{"compound": "NbPd8Al2", "space_group": "C2/m", "method": "r2SCAN", "shortest Pd–Al distance [angstrom]": 2.51, "shortest Nb–Pd distance [angstrom]": 2.64}